[DFT-PBEsol] Pb9Si7 (space group Cm), on the lattice of Sn9Si7: density of electronic states g(E) within roughly 0.4 eV on either side of the Fermi level = 0.472 states/eV per atom
[DFT (r2SCAN)] α-Ta5Si3 (space group I4/mcm), (001) in-plane biaxial strain of +1.6%, no out-of-plane cell relaxation: density of electronic states g(E) within roughly 0.4 eV on either side of the Fermi level = 0.360 states/eV per atom, ΔE vs. the undeformed cell = 13.29 meV atom⁻¹, mean biaxial stress (tension positive) = 8.147 GPa
[optB86b-vdW] monoclinic Ni5Ge3 (space group C2/c), (100) in-plane biaxial strain of -3%, no out-of-plane cell relaxation: density of electronic states g(E) within roughly 0.4 eV on either side of the Fermi level = 0.496 states/eV per atom
[DFT-PBE] trigonal Ti3V3Al2C4 (space group P3m1), same cell size and shape as Ti3Ta3Al2C4: density of electronic states g(E) within roughly 0.4 eV on either side of the Fermi level = 0.533 states/eV per atom
[rSCAN] hexagonal MoWCo4 (space group P-6m2) (remark: doubtful: the average over energy may be far from the value at the Fermi level itself, and can even change the other way): density of electronic states g(E) within roughly 0.4 eV on either side of the Fermi level = 1.406 states/eV per atom
[DFT-PBEsol] orthorhombic LaMnO3, -1.6% (001) biaxial strain: density of electronic states g(E) within roughly 0.4 eV on either side of the Fermi level = 0.246 states/eV per atom, spin polarization near EF = -10.91 %, largest local magnetic moment (spin contribution) = 2.984 μ_B, ΔE vs. the undeformed cell = 3.754 meV atom⁻¹, mean biaxial stress (tension positive) = -3.077 GPa; vs observed: unstrained LaMnO3 (Pnma): ordered moment 3.7 μB (for Mn)
[r2SCAN+D3(BJ)] orthorhombic NbW3S8 (space group Pmm2), (010) in-plane biaxial strain of +3.6%, no out-of-plane cell relaxation: density of electronic states g(E) within roughly 0.4 eV on either side of the Fermi level = 0.201 states/eV per atom, ΔE vs. the undeformed cell = 40.72 meV atom⁻¹, mean biaxial stress (tension positive) = 9.344 GPa
[r2SCAN+rVV10] hexagonal Mo3TaS8 (space group P-6m2), same cell size and shape as Mo3VS8 (remark: doubtful): density of electronic states g(E) within roughly 0.4 eV on either side of the Fermi level = 0.166 states/eV per atom
[DFT-PBEsol] orthorhombic PbHf3Se8 (space group Cmmm), uniaxially strained by +1.5% along [010], zero transverse strain (remark: doubtful): density of electronic states g(E) within roughly 0.4 eV on either side of the Fermi level = 0.441 states/eV per atom
[DFT-PBEsol] rhombohedral Co3Zn2 (space group R-3m), collinear AFM, moments changing sign from one (11-20) plane to the next: density of electronic states g(E) within roughly 0.4 eV on either side of the Fermi level = 1.482 states/eV per atom, largest local magnetic moment (spin contribution) = 0.913 μ_B
[DFT-PBEsol] trigonal PdMnSbBi (space group P3m1), +0.75% (0001) biaxial strain: density of electronic states g(E) within roughly 0.4 eV on either side of the Fermi level = 0.631 states/eV per atom, largest local magnetic moment (spin contribution) = 3.405 μ_B, ΔE vs. the undeformed cell = 0.651 meV atom⁻¹, mean biaxial stress (tension positive) = 0.604 GPa
[DFT-PBE] orthorhombic PtCo6CuAl8 (space group Pmmm): density of electronic states g(E) within roughly 0.4 eV on either side of the Fermi level = 0.430 states/eV per atom
[DFT (r2SCAN)] monoclinic Hf4ZrW3C8 (space group Cm): density of electronic states g(E) within roughly 0.4 eV on either side of the Fermi level = 0.245 states/eV per atom
[DFT-PBEsol] ScBP2 (space group Amm2), at 12 GPa: density of electronic states g(E) within roughly 0.4 eV on either side of the Fermi level = 0.230 states/eV per atom
[r2SCAN+D3(BJ)] CuCdSnO3 (space group P4mm): density of electronic states g(E) within roughly 0.4 eV on either side of the Fermi level = 0.227 states/eV per atom
[DFT-PBE] tetragonal CoRuSi4 (space group I41/amd): density of electronic states g(E) within roughly 0.4 eV on either side of the Fermi level = 0.494 states/eV per atom
[DFT-PBEsol] tetragonal FeSn2 (space group I4/mcm), ferromagnetic: density of electronic states g(E) within roughly 0.4 eV on either side of the Fermi level = 0.630 states/eV per atom, spin polarization near EF = -33.60 %, largest local magnetic moment (spin contribution) = 1.576 μ_B; vs observed: FeSn2 (C16 (CuAl2 type), I4/mcm): ordered moment 1.64 μB (for Fe, 5 K)
[DFT (LDA)] trigonal VSe2 (space group P-3m1), +0.75% (0001) biaxial strain: density of electronic states g(E) within roughly 0.4 eV on either side of the Fermi level = 0.673 states/eV per atom, largest local magnetic moment (spin contribution) = 0.297 μ_B
[DFT-PBEsol] tetragonal RbAu4In2 (space group I4/mcm), uniaxially strained by +1.6% along [001], zero transverse strain: density of electronic states g(E) within roughly 0.4 eV on either side of the Fermi level = 0.364 states/eV per atom, axial stress under uniaxial loading (tensile positive) = 2.442 GPa
[DFT (r2SCAN)] CrBiO4 (space group Cmcm): density of electronic states g(E) within roughly 0.4 eV on either side of the Fermi level = 0.255 states/eV per atom, spin polarization near EF = 82.83 %, largest local magnetic moment (spin contribution) = 1.515 μ_B
[DFT-PBE] ThCr2Si2-type BaCo2As2, collinear AFM, moments changing sign from one (100) plane to the next: density of electronic states g(E) within roughly 0.4 eV on either side of the Fermi level = 0.860 states/eV per atom, largest local magnetic moment (spin contribution) = 0.000 μ_B, energy difference ΔE relative to the calculation started from ferromagnetic (FM) order = 16.81 meV per Co atom
[LAK] hexagonal CaMg4Sc (space group P-6m2): density of electronic states g(E) within roughly 0.4 eV on either side of the Fermi level = 0.750 states/eV per atom
[DFT-PBEsol] monoclinic Ti5MoIr6 (space group Pm): density of electronic states g(E) within roughly 0.4 eV on either side of the Fermi level = 0.729 states/eV per atom
[DFT (LDA)] monoclinic CoNiSi4 (space group C2/m), (001) in-plane biaxial strain of -2.4%, no out-of-plane cell relaxation: density of electronic states g(E) within roughly 0.4 eV on either side of the Fermi level = 0.169 states/eV per atom
[DFT-PBEsol] hexagonal LuLaRu6Si4 (space group P6/mmm), under 4.5 GPa: density of electronic states g(E) within roughly 0.4 eV on either side of the Fermi level = 0.787 states/eV per atom
[DFT-PBE] NbW2MoSi8 (space group Cmmm) (remark: doubtful: the average over energy may be far from the value at the Fermi level itself, and can even change the other way): density of electronic states g(E) within roughly 0.4 eV on either side of the Fermi level = 0.234 states/eV per atom
[DFT-PBE] trigonal VSiC2 (space group P3m1), ferromagnetic: density of electronic states g(E) within roughly 0.4 eV on either side of the Fermi level = 0.518 states/eV per atom, spin polarization near EF = 13.56 %, largest local magnetic moment (spin contribution) = 0.509 μ_B
[DFT-PBE] tetragonal RuCo2NiSi8 (space group P4/mmm), under 2 GPa: density of electronic states g(E) within roughly 0.4 eV on either side of the Fermi level = 0.354 states/eV per atom
[rev-vdW-DF2] Ge2Si5C5 (space group P3m1), at 1 GPa (remark: doubtful: this method may have relaxed the cell to another structure than the given one): density of electronic states g(E) within roughly 0.4 eV on either side of the Fermi level = 0.191 states/eV per atom
[rev-vdW-DF2] orthorhombic V2WMoTe8 (space group Pmm2), -1.5% (010) biaxial strain (remark: doubtful): density of electronic states g(E) within roughly 0.4 eV on either side of the Fermi level = 0.560 states/eV per atom, ΔE vs. the undeformed cell = 4.928 meV atom⁻¹
[BLYP] hexagonal LaAl3C3 (space group P63/mmc), under 6 GPa: density of electronic states g(E) within roughly 0.4 eV on either side of the Fermi level = 0.173 states/eV per atom
[DFT-PBE] hexagonal Ta5P6 (space group P63/mcm), uniaxially strained by +3% along [11-20]: density of electronic states g(E) within roughly 0.4 eV on either side of the Fermi level = 0.424 states/eV per atom, ΔE vs. the undeformed cell = 8.343 meV atom⁻¹, axial stress under uniaxial loading (tensile positive) = 5.339 GPa